Mg2LiAg [Fm-3m] by BEEF-vdW -> formation energy -0.19 eV per atom
S1 Se5 Ti2 Zr1 [P3m1, trigonal], constrained to the ZrSn₂SSe₅ lattice by HSE06 -> calculated direct gap E_g,dir 0.980 eV
Al3 In1 N1 Sb3 [R3m, rhombohedral] by LDA -> wavenumber of the lowest-lying optical phonon at the Brillouin zone centre (negative if imaginary) 36.16 cm⁻¹
In2 Mg1 P2 [R3̄m, rhombohedral] by PBEsol -> formation energy -0.29 eV per atom
Ag1 Pd1 Pt1 Si1 [P4mm, tetragonal] by PBEsol (remark: without LO-TO splitting) -> maximum zone-center phonon frequency (no LO-TO splitting) 339 cm⁻¹
Pb4 S2 Se1 Te1 [P4mm, tetragonal], +4.5% [100] uniaxial strain, lateral dimensions fixed by HISS+SOC (remark: doubtful: the gap is so narrow that the bands may be crossed or inverted) -> calculated band gap E_g 0.14 eV
In2MnZnF6 [Fm-3m], +1% biaxial strain in the (110) plane by r2SCAN (remark: without LO-TO splitting) -> maximum zone-center phonon frequency (no LO-TO splitting) 466 cm⁻¹
Ba1 Hf3 Se8 Sr1 [Cm, monoclinic], constrained to the BaSrHf₃S₈ lattice by MACE-MPA-0 (machine-learned potential) -> wavenumber of the lowest-lying optical phonon at the Brillouin zone centre (negative if imaginary) 39.21 cm⁻¹
Hg1 Li2 Se1 Sn1 Te3 [Cm, monoclinic], +1.6% [010] uniaxial strain by PBEsol (remark: without LO-TO splitting) -> maximum zone-center phonon frequency (no LO-TO splitting) 371 cm⁻¹
rhombohedral CdSnO₃, biaxially strained by -2.4% in the (101̄0) plane by r2SCAN -> wavenumber of the lowest-lying optical phonon at the Brillouin zone centre (negative if imaginary) 112.8 cm⁻¹, mean clamped-ion dielectric constant 4.309, long-wavelength index of refraction (isotropic average) 2.076
Cu1 Ni1 Te1 [F4̄3m, cubic] by PET-OMat-S (machine-learned potential) -> wavenumber of the lowest-lying optical phonon at the Brillouin zone centre (negative if imaginary) 117.0 cm⁻¹
P1 Pd1 Sr1 [P6̄m2, hexagonal] by LDA -> DOS within ~0.2 eV of E_F 0.445 states/eV per atom, average electron speed at the Fermi level 6.203 10⁵ m/s
N4 Ru1 Ta3 [P3̄m1, trigonal], constrained to the Mo₃RuN₄ lattice by PBEsol -> DOS within ~0.2 eV of E_F 0.459 states/eV per atom
In1 Mo1 Ni6 [P4/mmm, tetragonal] by SCAN (remark: doubtful: it includes the strain energy of another functional's geometry) -> formation energy -0.03 eV per atom
Ge1 S1 Se1 Sn1 [R3m, rhombohedral] by MS0 -> directional harmonic mean hole mass ⟨1/m_h*⟩⁻¹ 0.291 mₑ
Al1 Nb1 O4 [F4̄3m, cubic] by PBEsol -> K_0 96 GPa
Y1 Zn5 [P6/mmm, hexagonal] by MACE-MPA-0 (machine-learned potential) -> formation energy -0.29 eV per atom
I4 Mg1 Na2 [I4/mmm, tetragonal] by ωB97X -> calculated direct gap E_g,dir 7.990 eV
Al1 V6 Zn1 [Pm3̄, cubic] by PBEsol (remark: without LO-TO splitting) -> maximum zone-center phonon frequency (no LO-TO splitting) 367 cm⁻¹
NaScS2 [R3m] by PBEsol -> K_0 55 GPa
In1 O2 Ta1 [R3̄m, rhombohedral] by MACE-MPA-0 (machine-learned potential) -> atomic volume 14.4 Å³ per atom
Ca1 S3 Sr2 [P3̄m1, trigonal] by GW (G0W0@PBE) -> calculated band gap E_g 3.99 eV
Al1 In3 N1 Sb3 [Amm2, orthorhombic] by r2SCAN -> density 5.551 g/cm³, average nearest-neighbor distance 2.426 angstrom, a-axis lattice constant 4.232 angstrom, cell length b 8.643 angstrom, unit-cell parameter c 12.28 angstrom, avg. NN distance at the N site (4 neighbors) 2.304 angstrom
Au1 La2 Li1 O2 Se2 [P4̄m2, tetragonal], (001) in-plane biaxial strain of +2.4%, no out-of-plane cell relaxation by TM -> strain energy 11.90 meV per atom, avg. in-plane stress (+ = tension) 4.209 GPa